r2SCAN+rVV10, against HSE06's band edges gives an interstitial Cu atom (Cu<sub>i</sub>) in monoclinic PdSiSe<sub>3</sub> (space group C2/m) a donor ionisation energy (E<sub>C</sub> − E<sub>D</sub>) of 0.15 eV and a deepest defect transition level, from the nearer of the VBM and CBM of 0.15 eV.

r2SCAN, against HSE06's band edges gives O-site N (N<sub>O</sub>) in monoclinic Ba<sub>2</sub>Y<sub>2</sub>O<sub>5</sub> (space group C2/m) a donor ionisation energy (E<sub>C</sub> − E<sub>D</sub>) of 3.09 eV, an energy depth of the deepest N-related level of 1.83 eV and an acceptor ionization energy ΔE<sub>A</sub> from the valence band edge of 2.52 eV.

r2SCAN, against HSE06's band edges predicts that interstitial Ag in BaSrO2 (space group R-3m) has a donor ionisation energy (E<sub>C</sub> − E<sub>D</sub>) of 0.40 eV and a deepest defect transition level, from the nearer of the VBM and CBM of 0.84 eV.

r2SCAN+rVV10, against HSE06's band edges predicts that As-site Sn (Sn<sub>As</sub>) in rhombohedral ZnInAsSe (space group R3m) has a donor ionisation energy (E<sub>C</sub> − E<sub>D</sub>) of 0.97 eV, an acceptor ionization energy ΔE<sub>A</sub> from the valence band edge of 0.62 eV, a deepest defect transition level, from the nearer of the VBM and CBM of 0.40 eV, a defect-related photoluminescence (PL) peak energy of 0.44 eV and a defect capture barrier E<sub>b</sub> (classical) of 0.26 eV.

a hydrogen-like model (on r2SCAN's band mass) gives interstitial Ag in Y2ScN3 (space group P-3m1) (remark: a hydrogen-like estimate) a donor ionisation energy (E<sub>C</sub> − E<sub>D</sub>) of 0.00 eV and a deepest defect transition level, from the nearer of the VBM and CBM of 0.00 eV.

a hydrogen-like model (on r2SCAN's band mass) gives Cu-site Sc (Sc<sub>Cu</sub>) in monoclinic Cu<sub>2</sub>HgGeTeS<sub>3</sub> (space group Cm) (remark: a hydrogen-like estimate) a donor ionisation energy (E<sub>C</sub> − E<sub>D</sub>) of 0.01 eV and a deepest defect transition level, from the nearer of the VBM and CBM of 0.03 eV.

r2SCAN, against HSE06's band edges gives Ta on Cu's site in Cu2ZnSiSe2S2 (space group C2) a donor ionisation energy (E<sub>C</sub> − E<sub>D</sub>) of 0.56 eV, an acceptor ionization energy ΔE<sub>A</sub> from the valence band edge of 1.69 eV, a deepest defect transition level, from the nearer of the VBM and CBM of 0.93 eV, a defect-related photoluminescence (PL) peak energy of 0.76 eV and a defect capture barrier E<sub>b</sub> (classical) of 0.41 eV.

r2SCAN, against HSE06's band edges predicts that P-site Sn (Sn<sub>P</sub>) in monoclinic LaP<sub>7</sub> (space group P2<sub>1</sub>/c) has a donor ionisation energy (E<sub>C</sub> − E<sub>D</sub>) of 1.17 eV, an acceptor ionization energy ΔE<sub>A</sub> from the valence band edge of 0.53 eV, a deepest defect transition level, from the nearer of the VBM and CBM of 0.53 eV, a defect-related photoluminescence (PL) peak energy of 0.76 eV and a defect capture barrier E<sub>b</sub> (classical) of 0.99 eV.

r2SCAN, against HSE06's band edges gives Al on Ta's site in Li8TaNb7O24 (space group R3) a donor ionisation energy (E<sub>C</sub> − E<sub>D</sub>) of 3.52 eV, an acceptor ionization energy ΔE<sub>A</sub> from the valence band edge of 1.52 eV, a deepest defect transition level, from the nearer of the VBM and CBM of 1.52 eV, a defect-related photoluminescence (PL) peak energy of 1.81 eV and a defect capture barrier E<sub>b</sub> (classical) of 0.56 eV.

r2SCAN, against HSE06's band edges gives an interstitial Zn atom (Zn<sub>i</sub>) in tetragonal Ca<sub>3</sub>Ta<sub>2</sub>O<sub>8</sub> (space group I4<sub>1</sub>/a) a donor ionisation energy (E<sub>C</sub> − E<sub>D</sub>) of 1.76 eV and a deepest defect transition level, from the nearer of the VBM and CBM of 1.76 eV.

r2SCAN, against HSE06's band edges predicts that Zr-site Mo (Mo<sub>Zr</sub>) in ferroelectric orthorhombic ZrO<sub>2</sub> has a donor ionisation energy (E<sub>C</sub> − E<sub>D</sub>) of 2.76 eV, an acceptor ionization energy ΔE<sub>A</sub> from the valence band edge of 3.94 eV and a deepest defect transition level, from the nearer of the VBM and CBM of 2.73 eV.

r2SCAN, against HSE06's band edges gives an interstitial Co atom (Co<sub>i</sub>) in cubic Zr<sub>3</sub>SnO<sub>8</sub> (space group P-43m) a donor ionisation energy (E<sub>C</sub> − E<sub>D</sub>) of 1.18 eV, an acceptor ionization energy ΔE<sub>A</sub> from the valence band edge of 4.76 eV and a deepest defect transition level, from the nearer of the VBM and CBM of 2.20 eV.

r2SCAN, against HSE06's band edges gives an interstitial H atom (H<sub>i</sub>) in tetragonal CuHg<sub>2</sub>BSe<sub>4</sub> (space group I-4) a donor ionisation energy (E<sub>C</sub> − E<sub>D</sub>) of 0.03 eV, a deepest defect transition level, from the nearer of the VBM and CBM of 0.03 eV, an acceptor ionization energy ΔE<sub>A</sub> from the valence band edge of 0.68 eV and a defect formation energy of interstitial hydrogen in the +1 charge state for E<sub>F</sub> at the top of the valence band of 0.85 eV.

r2SCAN+rVV10, against HSE06's band edges predicts that an interstitial Fe atom (Fe<sub>i</sub>) in 2H-GaS has a donor ionisation energy (E<sub>C</sub> − E<sub>D</sub>) of 0.78 eV, an acceptor ionization energy ΔE<sub>A</sub> from the valence band edge of 1.62 eV and a deepest defect transition level, from the nearer of the VBM and CBM of 0.89 eV.

r2SCAN+rVV10, against HSE06's band edges predicts that an interstitial Cl atom (Cl<sub>i</sub>) in monoclinic Cu<sub>2</sub>CdGeTe<sub>2</sub>Se<sub>2</sub> (space group C2) has a donor ionisation energy (E<sub>C</sub> − E<sub>D</sub>) of 0.48 eV, an acceptor ionization energy ΔE<sub>A</sub> from the valence band edge of 0.72 eV and a deepest defect transition level, from the nearer of the VBM and CBM of 0.30 eV.

r2SCAN, against HSE06's band edges predicts that Ga-site Cu (Cu<sub>Ga</sub>) in monoclinic GaAl<sub>3</sub>N<sub>4</sub> (space group Pm) has a donor ionisation energy (E<sub>C</sub> − E<sub>D</sub>) of 3.96 eV, an acceptor ionization energy ΔE<sub>A</sub> from the valence band edge of 2.03 eV and a deepest defect transition level, from the nearer of the VBM and CBM of 2.03 eV.